First-principles data

compound, symmetry, system, method, remark, result
low-density non-crystalline InGaZnO4 (mass density 5.53 g/cm³), -, "In atom (bonded to 5 O; 3.87 Å from the defect) at an O vacancy holding one H (charge +1; as H on metal; the missing O was bonded to 2 In and 1 Ga; nearest metals In at 2.0 Å, In at 2.2 Å, Ga at 2.9 Å, Ga at 3.1 Å and Zn at 3.2 Å)", r2SCAN, "not checked against measurements; a learned potential made the glass; without the cell's charged background, about 0.2 eV higher per unit of positive charge; with the core hole its sign may differ", initial-state In 1s binding-energy shift (relative to its element's mean in the defect-free film) 0.08 eV; initial-state In 1s binding-energy shift (relative to the same atom without the defect) 0.09 eV
CaPdAl, Pbcm, "relaxed using the r2SCAN functional, c the shortest axis and b the longest", r2SCAN with spin–orbit coupling, -, mean Fermi velocity 6.04 ×10⁵ m/s